When the 197Au Mössbauer spectrum of Ba4AuBi2 [R-3m] is calculated with r2SCAN+rVV10, the Mössbauer quadrupole splitting of gold is -0.06 mm/s, the electric field gradient Vzz at Au is -0.58 ×10²¹ V/m² and the EFG asymmetry parameter η at the Au site is 0.00.
When the 193Ir Mössbauer spectrum of Ir2RuNi [Pmmm] is calculated with r²SCAN, the Mössbauer quadrupole splitting of iridium is 0.70 mm/s, the electric field gradient Vzz at Ir is 4.32 ×10²¹ V/m² and the EFG asymmetry parameter η at the Ir site is 0.56.
We ran r²SCAN on the 193Ir Mössbauer spectrum of IrRh3Ni2 [P4/mmm] and found that its Mössbauer quadrupole splitting of iridium is -0.05 mm/s.
When the 197Au Mössbauer spectrum of AuRu2La4 [Cc] is calculated with r²SCAN, the Mössbauer quadrupole splitting of gold is 3.74 mm/s, the electric field gradient Vzz at Au is 31.8 ×10²¹ V/m² and the EFG asymmetry parameter η at the Au site is 0.83.